compound	symmetry	case	method	remark	conduction-band effective mass [m0]
InGa6N7	R3m	-	DFT-r2SCAN	-	0.15
ordered NaBa0.5Sr0.5P	P-4m2	-	DFT-PBEsol	-	0.22
SrGe4Se2S3	Immm	-	vdW-DF2	doubtful	0.25
ordered Mg0.5Cd0.5Se0.25S0.75	P1	-	PBEsol+D3(BJ)	-	0.17
AuAgF6	R-3	-	WC	doubtful: it relaxed to a cell whose proportions differ from the given one's by over 8%	0.95
Ba6Se3TeS2	C2/m	-	DFT-r2SCAN	doubtful	0.43
Cs2Rb2OBr2	I4/mmm	-	mBEEF	-	0.45
Ca3Se2Te	P-3m1	-	DFT-PBEsol	-	0.36
Ag2ScGaSSe3	P1	-	DFT-r2SCAN	-	0.86
NaAgCaSnS4	I-4	-	DFT-PBEsol	-	0.34
MgCN2	R-3m	12 GPa	DFT (LDA)	-	0.91
InYTe2	R3m	-	vdW-DF2	-	0.52
Na2PdH6	Fm-3m	-	DFT (LDA)	-	0.41
ordered Mg0.4Zn0.6S0.8Se0.2	R3m	-	DFT-PBEsol	-	0.18
Sc2ZnO4	R3m	-	vdW-DF-cx+U	-	0.81
KHI2	I4/mcm	-	DFT (LDA)	-	0.83